Calculated properties

With PBEsol on HSE06 geometries, we obtain for Zr(i) in Si (silicon) (charge +2, spin 1, about C3v symmetry, nucleus: Si with 4 Si at 2.35 to 2.53 Å and 1 Zr at 2.79 Å, 2.79 Å from the atom with the most spin, mean of 3 alike) (remark: the isotropic part lacks core polarization) an isotropic ²⁹Si hyperfine coupling a of 1.07 MHz and an axial ²⁹Si hyperfine coupling b (A∥ = a + 2b) of -1.81 MHz.
With PBEsol on HSE06 geometries, we obtain for V(N) in sinoite (disilicon dinitride oxide) (charge +2, spin 1/2, about C1 symmetry, nucleus: Si with 1 O at 1.59 Å and 2 N at 1.69 to 1.70 Å, with the most spin) (remark: this charge is never the stable one; the isotropic part lacks core polarization) an isotropic ²⁹Si hyperfine coupling a of -245 MHz and an axial ²⁹Si hyperfine coupling b (A∥ = a + 2b) of -26.5 MHz.
With PBEsol on HSE06 geometries, we obtain for C on N's site in beta-Si3N4 (space group P63/m) (charge 0, spin 1/2, on the N site with 3 Si at a mean 1.73 Å, about C3h symmetry, nucleus: Si with 3 N at 1.73 to 1.74 Å and 1 C at 1.81 Å, 1.81 Å from the atom with the most spin, mean of 3 alike) (remark: the isotropic part lacks core polarization) an isotropic ²⁹Si hyperfine coupling a of 29.7 MHz and an axial ²⁹Si hyperfine coupling b (A∥ = a + 2b) of -1.30 MHz.
Calculations on W(Si) in 4H-silicon carbide (4H polytype, charge +1, spin 1/2, on the quasi-cubic site of Si, about Cs symmetry, nucleus: Si with 4 C at 1.88 to 1.91 Å, 3.17 Å from the atom with the most spin, mean of 2 alike) with DD-PBE0 on HSE06 geometries (remark: the isotropic part lacks core polarization) yield an isotropic ²⁹Si hyperfine coupling a of -18.5 MHz and an axial ²⁹Si hyperfine coupling b (A∥ = a + 2b) of -1.12 MHz.
With DD-PBE0 on HSE06 geometries, we obtain for Ge(Si)–O(i) in α-quartz silica (space group P3_221) (charge +1, spin 1/2, about C1 symmetry, nucleus: Si with 4 O at 1.57 to 1.76 Å, 2.47 Å from the atom with the most spin) (remark: the isotropic part lacks core polarization) an isotropic ²⁹Si hyperfine coupling a of 9.87 MHz and an axial ²⁹Si hyperfine coupling b (A∥ = a + 2b) of -1.07 MHz.